## Cu12Si5O16 (I23)
r²SCAN with independent particles and HSE06's gap results
Abbe coefficient: 21.3
spread in the absorption edge across light polarizations: 0.00 eV
electronic contribution to the relative permittivity at the independent-particle level: 2.97
photovoltaic efficiency limit for an absorber thickness of 500 nm: 0.2 %
α(589 nm): 0.00 per μm

## Nb2CdTl4O8 (P-1, triclinic)
r²SCAN with independent particles and HSE06's gap results
Abbe coefficient: 14.9
spread in the absorption edge across light polarizations: 0.42 eV
electronic contribution to the relative permittivity at the independent-particle level: 4.35
photovoltaic efficiency limit for an absorber thickness of 500 nm: 1.1 %
α(589 nm): 0.00 per μm